Simulation summary

formula & system & method & remark & segregation energy relative to a substitutional site in bulk Cu (negative = favorable segregation) [eV] \\
\hline
Li at the fcc Cu Σ5 (310)[001] symmetric tilt GB & solute swapped for a Cu atom 2.7 Å from the plane of the boundary, one per 0.81 nm² of boundary area & r²SCAN & this method missed its lab check & -0.05 \\